Crystal  Case  Theory  Remark  ⁶⁷Zn C_Q [MHz]
amorphous In-Ga-Zn-O (In:Ga:Zn = 2:3:1)  Zn atom (bonded to 4 O; 2.65 Å from the defect) at interstitial H (charge -1; as a hydroxyl; nearest metals Zn at 2.3 Å, Zn at 2.4 Å, Ga at 2.5 Å, Ga at 2.6 Å and Zn at 2.7 Å)  HSE06 on r²SCAN geometries  such values missed their lab check; a learned potential made the glass; metals trap two of the electrons, and in HSE06 such forms are almost never as stable as charge +1  -12.0
amorphous gallium zinc oxide with an atomic Ga:Zn ratio of 2:1  Zn atom (bonded to 4 O at 1.90 to 2.00 Å), non-defective cell, melt-quench realization 4  r²SCAN with semicore states  such values missed their lab check; a learned potential made the glass  17.9